Calculated properties

Within rev-vdW-DF2//r²SCAN+rVV10, the reaction In(OCH3)3* + 3 H* (on O) → In vacancy holding 3 H + In(OCH3)3(g) at a top In atom (originally bonded to 5 O) on bare (111) facet of bixbyite-structured In2O3 (surface unit cell of 1.78 nm²) (remark: not checked against measurements; a state may be metastable) is found to have a desorption energy of the etch product of 4.19 eV.